{"compound": "Si–N bond cleavage in SiH(OH)2-NHSiH3 (silicon nitride cluster model) via acid hydrolysis with aqueous H3O⁺", "system": "3 additional explicit water molecules, 1 M etchant, associative mechanism", "method": "DLPNO-CCSD(T)/CBS//B3LYP-D4 plus ωB97M-V/SMD solvation", "remark": "this method missed its lab check; the change with temperature is unreliable; the vibrations don't confirm a saddle; ωB97M-V's Si-N barriers are far below those from measured etch rates", "log10 of the Eyring rate constant per bond (s⁻¹) at 80 °C and 1 M etchant": 5.3, "log10 of the Eyring rate constant per bond (s⁻¹) at 160 °C and 1 M etchant": 4.9}
{"compound": "Si:ZrO2, tetragonal P42/nmc, 12.5% cation-site substitution, dopants ordered into adjacent cation planes in turn perpendicular to the polar-phase c axis", "system": "Zr28Si4O64 supercell, zero stress", "method": "r²SCAN", "remark": "not checked against measurements; the tetragonal cell is distorted, and is tetragonal only on average", "average high-frequency dielectric constant ε∞": 4.84}
{"compound": "orthorhombic ScPtSi", "space_group": "#62", "system": "structure optimized with r2SCAN, axes chosen so that c > a > b", "method": "r2SCAN+SOC", "G/A (ballistic) across (001) [×10¹⁵ S/m²]": 0.236, "G/A (ballistic) across (100) [×10¹⁵ S/m²]": 0.299, "G/A (ballistic) across (010) [×10¹⁵ S/m²]": 0.596, "G/A (ballistic) across (110) [×10¹⁵ S/m²]": 0.521, "G/A (ballistic) across (101) [×10¹⁵ S/m²]": 0.280, "G/A (ballistic) across (011) [×10¹⁵ S/m²]": 0.534}
{"compound": "Si-I", "system": "Al–S complex (Al_Si–S_Si), charge 0, spin 1/2, about Cs symmetry, nucleus: Al with 3 Si at 2.41 to 2.42 Å and 1 S at 2.43 Å, part of the defect, 4.07 Å from the atom with the most spin", "method": "HSE06", "aluminum-27 nuclear quadrupole coupling eQV_zz/h [MHz]": 18.3, "asymmetry parameter of the electric-field-gradient (EFG) tensor": 0.06, "Voronoi spin population of the atom [electrons]": 0.014, "net p-electron spin within the atom's projector augmented-wave sphere [electrons]": 0.002}
{"compound": "an adatom of Cu on free-standing monolayer 1T-HfS2", "method": "r2SCAN+rVV10", "remark": "depends on the cell's size; not checked against measurements", "formation energy of the neutral defect relative to bulk fcc Cu [eV]": 1.21}
{"compound": "interstitial H in amorphous InGaZnO4 of low density (5.24 g/cm³)", "system": "168-atom sample no. 2", "method": "r2SCAN + transition-state theory", "remark": "a learned potential made the glass; the activation energy is too high, to judge by measurements", "trap-limited defect diffusivity at 100 °C as log10(D in cm²/s), EF at the CBM, trapping in charge state -1": -15.6, "trap-limited defect diffusivity at 200 °C as log10(D in cm²/s), EF at the CBM, trapping in charge state -1": -12.9, "trap-limited defect diffusivity at 300 °C as log10(D in cm²/s), EF at the CBM, trapping in charge state -1": -11.1, "trap-limited defect diffusivity at 400 °C as log10(D in cm²/s), EF at the CBM, trapping in charge state -1": -9.9}
{"compound": "C at the grain boundary of a Σ5 (001) twist bicrystal of fcc Cu", "system": "interstitially segregated, 1.56 solute atoms per square nanometre", "method": "r2SCAN + Landauer transport", "remark": "this method missed its lab check on pure metals' clean boundaries; the solute changed the boundary's structure; may not be converged", "solute contribution to the specific grain boundary resistance [fΩ m²]": 0.088, "resistance–area product (RA) [fΩ m²]": 0.246, "mean reflection coefficient for electrons [%]": 21.4, "conductance per area from the Landauer formula [×10¹⁵ S/m²]": 0.8706}
{"compound": "TiN(100) (clean surface)", "system": "reaction [CH3O]* + Ru(PhEt)(Et-chd) → [CH3O]Ru(PhEt)* + Et-chd (Ru(PhEt)(Et-chd) = (1-ethyl-1,4-cyclohexadiene)(ethylbenzene)ruthenium) at a full inhibitor layer of trimethoxy(propyl)silane (bound by Si(nPr)(OMe)3 → SiC5H13O2* + CH3O*; 1.7 per nm²), 1.78 nm² supercell, gas pressure 10 Pa", "method": "transition-state theory on optB88-vdW//r2SCAN+rVV10", "remark": "not checked against measurements; a spectator ligand has slipped on or left its metal; from a constrained structure, not a true saddle; with estimated vibrations", "decadic logarithm of the reverse reaction rate constant, k in s⁻¹, at 250 °C": -5.3, "log10 of the reactive uptake coefficient at 250 °C": -20.6}
{"compound": "AlN(0001) (top-layer Al sites: 75% Al-NH2, 25% Al-NH3)", "system": "etch step *Al + *NH2 + HF(g) + H2O(g) → *Al-F + H2O(g) + NH3(g) (HF turning NH2 into NH3, with H2O as the proton's relay), cell area 1.00 nm²", "method": "HSE06-D3(BJ)//r2SCAN+rVV10", "remark": "not checked against measurements; the polar slab has an unscreened field", "co-adsorption energy of the two reactant molecules (negative if bound) [eV]": -1.01, "ΔE_rxn with reactants and products at infinite separation [eV]": -1.55, "ΔE (separated reactants → adsorbed products) [eV]": 0.35}
{"compound": "bare NiAl(110)", "system": "surface Al atom (bonded to 6 Ni and 4 Al, and to Br of the adsorbate; level with the adsorbate-free surface's top heavy atom) beside reacted HBr (split into Br (on Al and Ni) and H (on Ni)), coverage 1.08 per nm²", "method": "PBEsol ΔSCF on r2SCAN+rVV10 geometries", "remark": "its lab check passed, but had no case like this; its calibration, in a metal, may not carry over; other products may be lower", "EB(Al 2p3/2) (EF = 0, calibrated to one experimental line) [eV]": 72.86}
{"compound": "polar orthorhombic (Pca21) HfO2 with Al on 12.5% of the cation sites and compensating vacancies on 3.12% of the O sites, with the dopants filling adjacent cation planes in turn, normal to the polar phase's b axis", "system": "stress-free, Hf28Al4O62 cell, single domain, axis 1 the long one and 3 along the polarization as counted from fluorite", "method": "r2SCAN+rVV10", "electronic (clamped-ion) part of the piezoelectric coefficient e33 [C/m2]": 0.49, "e33 (internal-strain contribution) [C/m2]": -1.95, "frozen-ion elastic constant C33 [GPa]": 439}
{"compound": "charge-compensated Mg-doped tetragonal ZrO2 (P42/nmc) with Mg on 3.12% of cation sites and vacancies on 1.56% of O sites", "system": "εxx = εyy = -2% referred to the polar phase's (111) plane, this phase's own lowest-energy orientation, one SQS realization, Zr31MgO63", "method": "LDA", "remark": "the same calculation in r2SCAN+rVV10 missed its lab check", "total energy relative to the ferroelectric orthorhombic (Pca2_1) film [meV per formula unit]": -21.3}
{"compound": "OH-terminated amorphous SiO2 (4.1 OH nm⁻²)", "system": "band of the Si-O stretch of OH bonded to Si (mixed with the bend of OH bonded to Si; one mode per cell) at the reacting site after the step O-H* + Si(nPr)Cl3 → O-Si(nPr)Cl2* + HCl, 1.5 nm² surface cell", "method": "r2SCAN+rVV10", "remark": "such values missed their lab check in r2SCAN+rVV10; one small patch, and a learned potential made the glass; the product may have lower forms", "harm. freq. [cm^-1]": 905}
{"compound": "3C-SiC", "system": "Te incorporated on the C sublattice (Te_C), charge state +2, free-carrier scattering neglected", "method": "r2SCAN + T-matrix and Boltzmann transport", "remark": "this method missed its lab check on dopants that give free carriers; the defect's scattering is probably a little low; may not be converged in the phonon mesh", "threshold defect concentration (10% decrease in lattice thermal conductivity κ_lat, 300 K) [cm⁻³]": 1.5e+18, "threshold defect concentration (50% decrease in lattice thermal conductivity κ_lat, 300 K) [cm⁻³]": 4e+19}
{"compound": "an extra Zn atom in hydrogenated amorphous silicon carbonitride (SiCN:H) with 39% H", "system": "charge +1, Fermi level at mid-gap, mean over cells' lowest sites", "method": "r²SCAN", "remark": "not checked against measurements; the glass is a bond-switching model", "solution energy relative to bulk Zn [eV]": 2.28, "solution energy referenced to the isolated Zn atom [eV]": 0.80}
{"compound": "gas-phase EI fragmentation pathway CoCl2(OH) + e⁻ → [CoCl2]⁺ + OH + 2e⁻", "method": "B2GP-PLYP-D3(BJ)//ωB97X-D3(BJ)", "remark": "not checked against measurements", "thermochemical threshold at 0 K [eV]": 12.37}
{"compound": "amorphous Al2O3 surface at a coverage of 7.2 OH per nm²", "system": "N atom (bonded to 2 H and N; donating an H bond to O) of intact adsorbed N2H4, adsorbed at an areal density of 0.90/nm²", "method": "PBEsol ΔSCF on r2SCAN+rVV10 geometries", "remark": "not checked against measurements; one small patch, and a learned potential made the glass; the surface is metastable, as it has a lower form", "ΔEB(N 1s) relative to N coordinated by 2 H and one N in N2H4 gas [eV]": 0.18}
{"compound": "gas-phase dissociative electron attachment e⁻ + SiMe2(NC4H8) → SiMe(NC4H8)⁻ + CH3", "system": "ligand: pyrrolidino", "method": "ωB97M-V//ωB97X-D3(BJ)", "remark": "not checked against measurements", "thermochemical threshold at 0 K [eV]": 2.17}
{"compound": "cubic Mo", "space_group": "#229", "system": "self-supporting film (orientation (111), thickness 0.91 nm), conduction along [1-21] at 300 K, 10 atomic planes thick", "method": "r²SCAN", "remark": "not checked against measurements", "width-normalized ballistic conductance [G₀/nm]": 6.54, "ballistic Landauer conductance per cross-sectional area G/A [×10¹⁵ S/m²]": 0.557, "ratio of ballistic conductance per cross-sectional area to that of the bulk": 0.467, "σ/σ_bulk (same constant τ)": 0.182}
{"compound": "pseudomorphic W overlayer on Ta(110)", "system": "θ = 1 ML", "method": "r2SCAN+rVV10", "E_vac − EF [eV]": 4.84, "minimum interatomic distance between the first monolayer and substrate Ta [Å]": 2.67, "net Bader charge per atom of the first layer [e]": -0.35, "size of the outermost atomic layer's Hirshfeld spin moment, per atom [μB]": 0.00, "Ed − EF of the surface layer [eV]": 0.44}
{"compound": "CuAu-I Ga0.5Al0.5As", "system": "interstitial Si (Si_i), ordered alloy, under the most favorable growth conditions for the defect, Δμ_Si = 0 eV relative to the elemental phase", "method": "r2SCAN with HSE06 band edges", "remark": "a lower state may be missing; an unsure finite-size correction; not checked against measurements", "formation energy at the VBM for charge state +3 [eV]": 2.31}
{"compound": "amorphous indium gallium zinc oxide with an atomic ratio of In:Ga:Zn = 2:1:1", "system": "O atom (neighbours Zn at 1.97 Å (which has 4 O), In at 2.13 Å (5 O), In at 2.19 Å (5 O), In at 2.22 Å (5 O)), quenched sample no. 1, free of defects, convolved with a 1 eV broadening function, energies calibrated on the observed peak of ZnO", "method": "LAK with a full core hole on r2SCAN geometries", "remark": "such values missed their lab check; a learned potential made the glass", "rising-edge energy at 0.25 Mb in the O K-edge absorption spectrum [eV]": 532.11, "O K-edge XAS centroid (528–548 eV) [eV]": 538.04, "O K-edge XANES peak energy (peak 1 of 2) [eV]": 533.8, "energy position of oxygen K-edge XANES peak 2 of 2 [eV]": 538.1}
{"compound": "amorphous HfO2 with 6.7×10¹⁴ F atoms/cm²", "system": "reaction Hf(CH3)2* + F* + CH4(g) → Hf(CH3)3* + HF(g) at a top Hf atom (originally bonded to 5 F and 1 O), 1.19 nm² supercell", "method": "rev-vdW-DF2//r2SCAN+rVV10", "remark": "not checked against measurements; a state may be metastable; one patch of a glass that a learned potential made; the surface is metastable, as it has a lower form", "reaction energy ΔE for taking up the ligand [eV]": 2.65}
{"compound": "tetragonal TiAl3", "space_group": "#139", "system": "neutral vacancy on the Al sublattice (V_Al), rich conditions defined by equilibrium with the elemental solids or by vacancy formation energies falling to zero, other intermetallic or compound phases disregarded", "method": "RPBE on r2SCAN geometries", "remark": "not checked against measurements", "Ti-rich formation energy [eV]": 1.76, "Al-rich formation energy [eV]": 2.28}
{"compound": "Pbcn ZrO2 (011) slab in vacuum (7 cation layers)", "system": "indices in the a, b, c = 5.0, 5.6, 5.2 Å setting, adsorbate-free", "method": "r2SCAN+rVV10", "remark": "not checked against measurements; the Pbcn crystal isn't quite a minimum; the film left that phase as it relaxed, and what it became depends on the search", "mean cation q_Bader (cation layer 1 from the surface, two-face average) [e]": 2.58, "mean cation q_Bader (cation layer 2 from the surface, two-face average) [e]": 2.66, "mean cation q_Bader (cation layer 3 from the surface, two-face average) [e]": 2.68, "mean cation q_Bader (cation layer 4 from the surface, two-face average) [e]": 2.67}
{"compound": "amorphous Si2N2O surface model with NH2, OH and NH groups at respective areal densities of 1.7, 3.4 and 3.4 nm⁻²", "system": "reaction N-H* + Hf(NEtMe)4 → N-Hf(NEtMe)3* + HNEtMe (Hf(NEtMe)4 = tetrakis(ethylmethylamido)hafnium), surface cell area 1.18 nm²", "method": "ωB97M-V//r2SCAN+rVV10", "remark": "not checked against measurements; its edge-sharing tetrahedra may be unusually reactive; one patch of a glass that a learned potential made; the slab has a lower form", "reaction energy between isolated reactants and isolated products [eV]": -1.18, "overall reaction energy, separated reactants to separated products (annealed surface) [eV]": -1.37}
{"compound": "LaLuO3 (perovskite)", "system": "Pnma (No. 62), zero-stress lattice, pseudocubic setting a ≤ b ≤ c, mechanically clamped single domain at 0 K", "method": "PBEsol", "static relative permittivity along the a axis": 28.3, "static dielectric constant along b": 28.3, "εc(0)": 36.1}
{"compound": "gas-phase reaction GaH2(OEt) → GaH2(OH) + C2H4", "method": "PBE0-D3(BJ)", "remark": "not checked against measurements", "ΔH_rxn at 298 K [kJ mol⁻¹]": 65.9, "reaction entropy change at 298 K, 1 bar [J/(mol K)]": 145}
{"compound": "an isolated pair of neutral Ru and La atoms", "system": "lowest electronic state found, spin-unrestricted", "method": "scalar-relativistic r2SCAN", "net number of unpaired spins at a separation of 0.9 Å": 1, "net number of unpaired spins at a separation of 1 Å": 1, "net number of unpaired spins at a separation of 1.1 Å": 1, "net number of unpaired spins at a separation of 1.2 Å": 1, "net number of unpaired spins at a separation of 1.3 Å": 1, "net number of unpaired spins at a separation of 1.4 Å": 1}
{"compound": "gaseous V(OiPr)3", "system": "name: triisopropoxovanadium", "method": "ωB97M-V//ωB97X-D3(BJ)", "V 3d character of the orbital vacated on vertical ionization [%]": 78, "O 2p character of the orbital vacated on vertical ionization [%]": 15, "RMS radius of the orbital vacated by vertical ionization [Å]": 1.2}
{"compound": "the third transition state in the aqueous cleavage of the Ge-H bond of GeH(GeH3)F-H (a cluster model of germanium) by OH⁻", "system": "3 further explicit waters, etchant at 1 mol/L, associative path; at this point: H transfer", "method": "ωB97M-V/SMD//B3LYP-D4", "charge of the central Ge in Knizia's intrinsic atomic orbital scheme [e]": 1.07, "IAO-derived partial atomic charge on the H being displaced [e]": -0.51}
{"compound": "free-standing (101) slab of tetragonal (P42/nmc) HfO2 with 6 cation layers", "system": "indexed on a 3.6 × 3.6 × 5.2 Å cell, 1×2 cell, bare, doped with 2 Y for Hf and 1 O vacancy per 89 Å² cell, dopants in the outermost cation layer", "method": "r2SCAN+rVV10", "remark": "not checked against measurements; the doped film is only metastable", "dopant solution energy (bixbyite Y2O3 consumed, monoclinic HfO2 formed) [eV per Y]": -1.064, "change in the vacuum level difference across the slab relative to the undoped slab (surface closer to the dopants minus surface farther away) [eV]": -0.15}